DFT results

Formula & Symmetry & System & Theory & Remark & Result \\
\hline
TaCuZn2 & P4/mmm & (110) surface, 3.9 Å film & HSE & doubtful: it includes the strain energy of another functional's geometry & γ_surf 1.65 J m-2 \\
Co3Ni8 & C2/m & (100) surface, 11.3 Å film & LDA & - & net magnetic moment μ 0.94 Bohr magnetons per atom \\
Cs2KIrH6 & Fm-3m & (110) surface, 6.2 Å film & GGA-PBEsol & - & E_vac − E_CBM 1.33 eV \\
Ir5Rh & Amm2 & - & GGA-PBEsol & - & near-Fermi-level density of states (DOS, window half-width ≈ 0.2 eV) 1.213 states/eV per atom \\
(101) Nb2MoGa2 surface & P4/mbm & 7.8 Å slab & r²SCAN & - & mean distance to the closest neighbouring atom 2.580 Å; z_max − z_min of the slab's atomic positions 7.221 Å; minimum distance between any two atoms 2.466 Å \\
α-WP2 & - & bismuth on the tungsten site (Bi_W), 1 out of 12 & r2SCAN+SOC & doubtful: it includes the strain energy of another functional's geometry & energy of substitution 5.61 eV \\
Ag4Cd2Sn2Te7Se & P1 & close pair & GAM & doubtful: it includes the strain energy of another functional's geometry & defect–defect interaction energy (negative if attractive) -0.013 eV \\
TiSnO4 & I41md & - & MN15-L & - & calculated VBM–CBM gap 2.85 eV \\